DFT results

## Al<sub>5</sub>N<sub>3</sub>O<sub>3</sub> in No. 25
r2SCAN+D3(BJ) results
static dielectric constant: 7

## rubidium scandium oxide RbScO<sub>2</sub> in No. 194, -1% [1-100] uniaxial strain
r²SCAN results
static dielectric constant: 16